DFT results

Formula; System; Functional; Remark; Height of the middle anion above the metals' mean at s = 2.17 Å [Å]; Height of the middle anion above the metals' mean at s = 2.47 Å [Å]
monolayer In2S3 in the α-In2Se3 structure; at +2% biaxial strain, uniform polarization reversal at fixed lattice, starting with the fourfold metal below and sixfold above, s is the path length over all atoms; r2SCAN+rVV10; not checked against measurements; 0.07; 0.00